DFT results

With DFT (PBEsol), we obtain for Ni substituting for Pd in ScPdAuCu in I-4m2 (1 in 8) a D(E) averaged from about 0.4 eV below to about 0.4 eV above E_F of 0.366 states/eV per atom.

Calculations on a neutral Ge antisite on the Co site in Co4Ge2Hf3Si2 in Immm (33-atom cell) with DFT (PBEsol) yield a D(E) averaged from about 0.4 eV below to about 0.4 eV above E_F of 0.520 states/eV per atom.

With DFT-LDA, we obtain for Cd substituting for Zn in RuSc2Zn4 in P4/nmm (1 in 16) a D(E) averaged from about 0.4 eV below to about 0.4 eV above E_F of 0.315 states/eV per atom.

With hybrid DFT (HSE06), we obtain for a neutral Ca vacancy (14-fold site) in Ca5Zn2Sb in Fmmm (32-atom cell) a D(E) averaged from about 0.4 eV below to about 0.4 eV above E_F of 0.697 states/eV per atom.